crystal & system & method & remark & result \\
\hline
hydroxylated m-ZrO2(-111), bridging OH coverage 4.5 nm⁻² & MoO2Cl2 adsorbed on a full inhibitor layer of acetic acid (bound by AcOH + OH* → C2H3O2* + H2O; 4.5 per nm²), less one molecule per cell,, 1.33 nm² supercell & transition-state theory on ωB97M-V//r2SCAN+rVV10 & not checked against measurements; with estimated vibrations & Arrhenius activation energy of molecular desorption (400 °C) 2.20 eV; log10 of the rate constant of molecular desorption in s⁻¹ (250 °C) -2.6; log10 of the rate constant of molecular desorption in s⁻¹ (400 °C) 2.1; log10 of the rate constant of molecular desorption in s⁻¹ (550 °C) 5.1 \\
formation of the FeOBr⁺/Br⁻ ion pair in electron collisions with free FeOBr2 molecules & - & ωB97M-V//ωB97X-D3(BJ) & not checked against measurements & thermochemical threshold energy at 0 K 8.59 eV \\
a-InGaZnO4 cooled at a rate of 3 × 10¹² K/s & O atom (bonded to 1 In and 2 Ga; 2.82 Å from the defect) at an O vacancy holding one H (charge +1; as H on metal; the missing O was bonded to 3 In and 1 Zn; nearest metals In at 2.1 Å, In at 2.1 Å, In at 2.5 Å, Zn at 2.7 Å and Ga at 3.1 Å) & LAK on r2SCAN geometries & such values missed their lab check; a learned potential made the glass & quadrupole coupling C_Q of ¹⁷O 5.37 MHz \\
monoclinic P21/c ZrO2 with 12.5% cation-site Ga doping and 3.12% of O sites vacant for charge compensation & εxx = εyy = +2% referred to the polar phase's (111) plane, this phase's own lowest-energy orientation, one SQS realization, Zr28Ga4O62 & DFT (LDA) & not checked against measurements & mean static permittivity (at fixed strain) 20.5; static permittivity normal to the film (at fixed strain, with its long axis at about 55° to the film's normal, its twofold axis at about 55° to the film's normal and the normal within its obtuse angle) 21.3; mean optical permittivity 5.31; lowest principal static permittivity (at fixed strain) 18.2; middle principal static permittivity (at fixed strain) 21.1; highest principal static permittivity (at fixed strain) 22.4 \\
initially clean amorphous Al2O3 after adsorption of 9.9 HF/nm² & 1.11 nm² surface cell & r2SCAN+rVV10 & a rebuilt layer, which a real surface needn't reach; one patch of a glass that a learned potential made; the slab may be too thin & mean Bader charge before the modification (lifted surface Al bonded to 2 F of the added atoms) 2.57 e; mean Bader charge after the modification (lifted surface Al bonded to 2 F of the added atoms) 2.62 e; mean length of the intact back bonds to O before the modification (lifted surface Al bonded to 2 F of the added atoms) 1.732 Å; mean length of the intact back bonds to O after the modification (lifted surface Al bonded to 2 F of the added atoms) 1.879 Å \\
wurtzite Al0.75Sc0.25N with C and O substituting for 2.08% and 2.08% of the anions, respectively & σ = 0, single SQS configuration, Al36Sc12CN46O & DFT (LDA) & not checked against measurements & lattice constant a 3.212 Å; lattice constant c 4.911 Å \\
MoF6(a) + BH2(a) → MoF5(a) + BH2F(a) on a Mo(321) surface & - & harmonic transition-state theory on r2SCAN+rVV10//rev-vdW-DF2 & the same calculation in rev-vdW-DF2 missed its lab check on barriers; a lower path, on which other bonds change too, may exist; only an estimate, as no saddle converged; a reactant or product has no intact minimum & log10 of the backward rate constant in s⁻¹ (300 °C, per site at unit coverages) -7.9 \\
4H-carborundum & C self-interstitial next to an O interstitial, 4H polytype, charge 0, on the C site with 4 Si at 1.88 to 1.90 Å, atom: Si with 1 O at 1.66 Å and 3 C at 1.84 to 1.86 Å, 1.7 Å from the defect & DFT-r2SCAN & - & Bader charge of Si (ground state) 2.84 e; change in the Bader charge of Si (from the perfect crystal) 0.11 e \\